DFT results

the reaction RuCl4(g) + Si2H6(g) → Ru(s) + 2 SiCl2(g) + 3 H2(g) was studied in rev-vdW-DF2 (remark: this method missed its lab check, putting depositions too far uphill), where its ΔEel for the reaction equals -2.43 eV, its Gibbs reaction energy at 200 °C, all gases at 1 bar each equals -4.35 eV, its Gibbs reaction energy at 300 °C, all gases at 1 bar each equals -4.71 eV and its Gibbs reaction energy at 400 °C, all gases at 1 bar each equals -5.07 eV.

the reaction Rh(CH2CHCH2)(CO)2(g) + 17/2 O3(g) → Rh(s) + 5 CO2(g) + 2 H2(g) + 17/2 O2(g) + 1/2 H2O(g) was studied in r2SCAN+rVV10//rev-vdW-DF2 (remark: this method missed its lab check, putting depositions too far uphill), where its ΔEel for the reaction equals -33.45 eV, its Gibbs reaction energy at 200 °C, all gases at 1 bar each equals -37.54 eV, its Gibbs reaction energy at 300 °C, all gases at 1 bar each equals -38.36 eV and its Gibbs reaction energy at 400 °C, all gases at 1 bar each equals -39.17 eV.

Within rev-vdW-DF2, the reaction 3 Ni2Si(s) + Ni(PF3)4(g) → 1/3 Ni5P4(s) + 8/3 Ni2P(s) + 3 SiF4(g) (remark: this method missed its lab check, putting depositions too far uphill) is found to have a ΔEel for the reaction of -8.60 eV, a Gibbs reaction energy at 200 °C, all gases at 1 bar each of -9.96 eV, a Gibbs reaction energy at 300 °C, all gases at 1 bar each of -10.21 eV and a Gibbs reaction energy at 400 °C, all gases at 1 bar each of -10.46 eV.

the overall reaction TiCl4(g) + 2 Si2H6(g) = TiSi2(s) + 2 SiCl2(g) + 6 H2(g) was studied in RPBE//rev-vdW-DF2 (remark: this method missed its lab check, putting depositions too far uphill), where its ΔEel for the reaction equals 2.70 eV, its Gibbs reaction energy at 200 °C, all gases at 1 bar each equals -0.29 eV, its Gibbs reaction energy at 300 °C, all gases at 1 bar each equals -0.85 eV and its Gibbs reaction energy at 400 °C, all gases at 1 bar each equals -1.41 eV.

Within rev-vdW-DF2, the reaction SiHCl3(g) → 1/4 Si(s) + 3/4 SiCl4(g) + 1/2 H2(g) (remark: not checked against measurements) is found to have a ΔEel for the reaction of -0.01 eV, a Gibbs reaction energy at 200 °C, all gases at 1 bar each of -0.08 eV, a Gibbs reaction energy at 300 °C, all gases at 1 bar each of -0.09 eV and a Gibbs reaction energy at 400 °C, all gases at 1 bar each of -0.10 eV.

Within optB88-vdW//rev-vdW-DF2, the reaction MoH2Cp2(g) + 2/3 Si3H8(g) → MoSi2(s) + CpH(g) + 5/2 C2H2(g) + 19/6 H2(g) (remark: this method missed its lab check, putting depositions too far uphill) is found to have a ΔEel for the reaction of 3.76 eV, a Gibbs reaction energy at 200 °C, all gases at 1 bar each of 0.22 eV, a Gibbs reaction energy at 300 °C, all gases at 1 bar each of -0.45 eV and a Gibbs reaction energy at 400 °C, all gases at 1 bar each of -1.13 eV.

the reaction 1/2 [RhCl3]2(g) + 3 SiH3Cl(g) → RhSi(s) + 2 SiHCl3(g) + 7/2 H2(g) was studied in r2SCAN+rVV10//rev-vdW-DF2 (remark: this method missed its lab check, putting depositions too far uphill), where its ΔEel for the reaction equals -6.21 eV, its Gibbs reaction energy at 200 °C, all gases at 1 bar each equals -7.07 eV, its Gibbs reaction energy at 300 °C, all gases at 1 bar each equals -7.23 eV and its Gibbs reaction energy at 400 °C, all gases at 1 bar each equals -7.39 eV.

Within optB88-vdW//rev-vdW-DF2, the reaction Ir(C2H4)2(acac)(g) → Ir(s) + 2 C2H4(g) + 3/2 C2H2(g) + 2 CO(g) + 2 H2(g) (acac: acetylacetonate) (remark: this method missed its lab check, putting depositions too far uphill) is found to have a ΔEel for the reaction of 6.29 eV, a Gibbs reaction energy at 200 °C, all gases at 1 bar each of 0.84 eV, a Gibbs reaction energy at 300 °C, all gases at 1 bar each of -0.13 eV and a Gibbs reaction energy at 400 °C, all gases at 1 bar each of -1.09 eV.

Within RPBE//rev-vdW-DF2, the reaction Pt(MeCp)(CH3)3(g) + SiH2Cl2(g) → PtSi(s) + cyclo[C(CH2)CHCHCHCH](g) + 3/2 C2H4(g) + 2 H2(g) + 2 HCl(g) (remark: this method missed its lab check, putting depositions too far uphill) is found to have a ΔEel for the reaction of 1.47 eV, a Gibbs reaction energy at 200 °C, all gases at 1 bar each of -1.75 eV, a Gibbs reaction energy at 300 °C, all gases at 1 bar each of -2.31 eV and a Gibbs reaction energy at 400 °C, all gases at 1 bar each of -2.87 eV.

Within rev-vdW-DF2, the reaction TaF5(g) + 5 AlCl3(g) + 5/2 H2(g) → Ta(s) + 5 AlCl2F(g) + 5 HCl(g) (remark: this method missed its lab check, putting depositions too far uphill) is found to have a ΔEel for the reaction of 4.10 eV, a Gibbs reaction energy at 200 °C, all gases at 1 bar each of 2.82 eV, a Gibbs reaction energy at 300 °C, all gases at 1 bar each of 2.55 eV and a Gibbs reaction energy at 400 °C, all gases at 1 bar each of 2.28 eV.

the reaction Ru(PhEt)(chd)(g) → Ru(s) + 19/2 C(s) + 9/2 CH4(g) (PhEt: ethylbenzene, chd: 1,3-cyclohexadiene) was studied in optB88-vdW//rev-vdW-DF2 (remark: this method missed its lab check, putting depositions too far uphill), where its ΔEel for the reaction equals -5.65 eV, its Gibbs reaction energy at 200 °C, all gases at 1 bar each equals -8.01 eV, its Gibbs reaction energy at 300 °C, all gases at 1 bar each equals -8.45 eV and its Gibbs reaction energy at 400 °C, all gases at 1 bar each equals -8.86 eV.

Within optB88-vdW//rev-vdW-DF2, the reaction NbF5(g) + 2 SiCl4(g) + 13/2 H2(g) → NbSi2(s) + 8 HCl(g) + 5 HF(g) (remark: this method missed its lab check, putting depositions too far uphill) is found to have a ΔEel for the reaction of 9.99 eV, a Gibbs reaction energy at 200 °C, all gases at 1 bar each of 7.68 eV, a Gibbs reaction energy at 300 °C, all gases at 1 bar each of 7.13 eV and a Gibbs reaction energy at 400 °C, all gases at 1 bar each of 6.59 eV.

Within rev-vdW-DF2, the reaction MoO2I2(g) + 1/2 chd(g) → Mo(s) + 1/3 C6H6(g) + CO2(g) + 2 HI(g) (chd: 1,3-cyclohexadiene) (remark: this method missed its lab check, putting depositions too far uphill) is found to have a ΔEel for the reaction of 1.40 eV, a Gibbs reaction energy at 200 °C, all gases at 1 bar each of 0.11 eV, a Gibbs reaction energy at 300 °C, all gases at 1 bar each of -0.12 eV and a Gibbs reaction energy at 400 °C, all gases at 1 bar each of -0.34 eV.

Within rev-vdW-DF2, the reaction 3/2 RhSi(s) + Rh(CH2CHCH2)3(g) → 1/2 Rh5Si3(s) + 21/4 C(s) + 15/4 CH4(g) (remark: this method missed its lab check, putting depositions too far uphill) is found to have a ΔEel for the reaction of -5.80 eV, a Gibbs reaction energy at 200 °C, all gases at 1 bar each of -7.54 eV, a Gibbs reaction energy at 300 °C, all gases at 1 bar each of -7.87 eV and a Gibbs reaction energy at 400 °C, all gases at 1 bar each of -8.18 eV.

Within RPBE//rev-vdW-DF2, the reaction Co(acac)3(g) + AlI3(g) + 15/2 H2(g) → CoAl(s) + 6 CO(g) + 3/2 I2(g) + 9 CH4(g) (acac: acetylacetonate) (remark: this method missed its lab check, putting depositions too far uphill) is found to have a ΔEel for the reaction of -1.16 eV, a Gibbs reaction energy at 200 °C, all gases at 1 bar each of -6.49 eV, a Gibbs reaction energy at 300 °C, all gases at 1 bar each of -7.67 eV and a Gibbs reaction energy at 400 °C, all gases at 1 bar each of -8.80 eV.

Within rev-vdW-DF2, the reaction 13/3 Al(CH3)3(g) + TiI4(g) + 13/2 H2(g) → Al3Ti(s) + 4/3 AlI3(g) + 13 CH4(g) (remark: this method missed its lab check, putting depositions too far uphill) is found to have a ΔEel for the reaction of -9.45 eV, a Gibbs reaction energy at 200 °C, all gases at 1 bar each of -8.58 eV, a Gibbs reaction energy at 300 °C, all gases at 1 bar each of -8.62 eV and a Gibbs reaction energy at 400 °C, all gases at 1 bar each of -8.62 eV.

Within optB88-vdW//rev-vdW-DF2, the reaction NiCp(NO)(g) + 2/3 Si3H8(g) → NiSi2(s) + 1/3 CpH(g) + 2/3 C2H2(g) + HCN(g) + CO(g) + 3 H2(g) (remark: this method missed its lab check, putting depositions too far uphill) is found to have a ΔEel for the reaction of 0.30 eV, a Gibbs reaction energy at 200 °C, all gases at 1 bar each of -2.71 eV, a Gibbs reaction energy at 300 °C, all gases at 1 bar each of -3.26 eV and a Gibbs reaction energy at 400 °C, all gases at 1 bar each of -3.82 eV.

Ta(CH3O)5(g) + 2/3 Si3H8(g) → TaSi2(s) + 5 CO(g) + 61/6 H2(g) was studied in r2SCAN+rVV10//rev-vdW-DF2 (remark: this method missed its lab check, putting depositions too far uphill), where its ΔEel for the reaction equals 11.01 eV, its Gibbs reaction energy at 200 °C, all gases at 1 bar each equals 1.04 eV, its Gibbs reaction energy at 300 °C, all gases at 1 bar each equals -0.63 eV and its Gibbs reaction energy at 400 °C, all gases at 1 bar each equals -2.30 eV.

Within optB88-vdW//rev-vdW-DF2, the reaction Ni(tmeda)Cl2(g) + 2/3 Si3H8(g) → NiSi(s) + tmeda(g) + SiCl2(g) + 8/3 H2(g) (tmeda: tetramethylethylenediamine) (remark: this method missed its lab check, putting depositions too far uphill) is found to have a ΔEel for the reaction of -0.58 eV, a Gibbs reaction energy at 200 °C, all gases at 1 bar each of -2.70 eV, a Gibbs reaction energy at 300 °C, all gases at 1 bar each of -3.08 eV and a Gibbs reaction energy at 400 °C, all gases at 1 bar each of -3.47 eV.

the reaction 19/6 NiAl(s) + NiCl2(g) → 5/6 Ni5Al3(s) + 2/3 AlCl3(s) was studied in RPBE//rev-vdW-DF2 (remark: this method missed its lab check, putting depositions too far uphill), where its ΔEel for the reaction equals -2.56 eV, its Gibbs reaction energy at 200 °C, all gases at 1 bar each equals -1.48 eV, its Gibbs reaction energy at 300 °C, all gases at 1 bar each equals -1.27 eV and its Gibbs reaction energy at 400 °C, all gases at 1 bar each equals -1.06 eV.

Within RPBE//rev-vdW-DF2, the reaction ScCp3(g) + 3 Al(C2H5)3(g) → Al3Sc(s) + 3 CpH(g) + 9 C2H4(g) + 3 H2(g) (remark: this method missed its lab check, putting depositions too far uphill) is found to have a ΔEel for the reaction of 7.62 eV, a Gibbs reaction energy at 200 °C, all gases at 1 bar each of -0.52 eV, a Gibbs reaction energy at 300 °C, all gases at 1 bar each of -1.98 eV and a Gibbs reaction energy at 400 °C, all gases at 1 bar each of -3.41 eV.

the reaction 13 NiSi(s) + Ni(CO)4(g) → 7 Ni2Si(s) + 2 SiO2(s) + 4 SiC(s) was studied in RPBE//rev-vdW-DF2 (remark: this method missed its lab check, putting depositions too far uphill), where its ΔEel for the reaction equals -9.43 eV, its Gibbs reaction energy at 200 °C, all gases at 1 bar each equals -7.69 eV, its Gibbs reaction energy at 300 °C, all gases at 1 bar each equals -7.36 eV and its Gibbs reaction energy at 400 °C, all gases at 1 bar each equals -7.01 eV.

Within r2SCAN+rVV10//rev-vdW-DF2, the reaction RhH(PF3)4(g) + AlCl3(g) + H2(g) → RhAl(s) + 4 PF3(g) + 3 HCl(g) (remark: this method missed its lab check, putting depositions too far uphill) is found to have a ΔEel for the reaction of 3.59 eV, a Gibbs reaction energy at 200 °C, all gases at 1 bar each of 0.49 eV, a Gibbs reaction energy at 300 °C, all gases at 1 bar each of -0.10 eV and a Gibbs reaction energy at 400 °C, all gases at 1 bar each of -0.69 eV.

the reaction 5 NiAl(s) + Ni(PF3)4(g) → 4 AlF3(s) + 3 Ni2P(s) + AlP(s) was studied in RPBE//rev-vdW-DF2 (remark: this method missed its lab check, putting depositions too far uphill), where its ΔEel for the reaction equals -14.41 eV, its Gibbs reaction energy at 200 °C, all gases at 1 bar each equals -12.73 eV, its Gibbs reaction energy at 300 °C, all gases at 1 bar each equals -12.39 eV and its Gibbs reaction energy at 400 °C, all gases at 1 bar each equals -12.05 eV.